AgCO₃ (R-3c), +3% biaxial strain in the (0001) plane, other dimensions held
functional: SCAN
theoretical electronic band gap: 0.00 eV